Computed values

r²SCAN gives CaZnSn [Pnma] an interband ε2 (0.5 eV) of 11, an interband ε2 (0.75 eV) of 6.8, an interband ε2 (1 eV) of 9.0, an interband ε2 (1.25 eV) of 23, an interband ε2 (1.5 eV) of 25 and an interband ε2 (2 eV) of 27.